Calculated properties

Fe2Mn (#69)
functional: GGA-PBEsol
mean density of states in a window of roughly ±0.2 eV centred on EF: 1.166 states/eV per atom
⟨vF⟩: 3.106 10⁵ m/s
near-EF spin polarization: 44.08 %
maximum site-projected spin moment: 2.056 μ_B

YbNi2P2 (I4/mmm), (100) surface, 11.5 Å film
functional: HSE
vacuum work function: 4.01 eV

Bi2Mg2KRb (#99)
functional: r²SCAN+rVV10
calculated VBM–CBM gap: 0.80 eV

SnHf2S5Se, freestanding sheet
functional: GGA-PBEsol
ionization potential (IP): 6.21 eV